Calculations on BaAu3Cu2 (space group P6/mmm) (on the lattice of BaPt3Cu2) with DFT-PBEsol yield a B0 of 159 GPa.

With SOGGA, we obtain for Fe12GaGe3 (space group No. 44) (spins alternating (010) planes) a density of states N(E) averaged over approximately EF ± 0.4 eV of 1.254 states/eV per atom and a maximum spin magnetic moment on a single atom of 1.717 μB.

With DFT-HSE06, we obtain for H2SSr2 (space group No. 164) a volume of 21.1 Å³/atom.

With DFT-PBEsol, we obtain for Fr2TeCl6 (space group Fm-3m) (+1.6% biaxial strain in the (110) plane) a volume of 33.3 Å³/atom.